Calculated properties

* model ruthenium native oxide, disordered RuO2 on Ru(0001), OH density 3.8 per nm², reaction [C4H9S]* + Hf(NMe2)4 → NMe2* + [C4H9S]Hf(NMe2)3 (Hf(NMe2)4 = tetrakis(dimethylamido)hafnium) at a full inhibitor layer of butanethiol (bound by BuSH + OH* → C4H9S* + H2O; 3.8 per nm²), less one molecule per cell,, 1.57 nm² cell, gas at 10 Pa: transition-state theory on r2SCAN+rVV10 (remark: not checked against measurements; from a constrained structure, not a true saddle; its electronic state is in doubt; one patch of a glass that a learned potential made; the reference layer relaxed to a lower form; the separated products may be too high; the true top may be higher; with estimated vibrations) log10 of the net rate per site in s⁻¹, ignoring competing reactions (150 °C) -7.7, log10 of the net rate per site in s⁻¹, ignoring competing reactions (250 °C) -5.6, log10 of the net rate per site in s⁻¹, ignoring competing reactions (350 °C) -4.2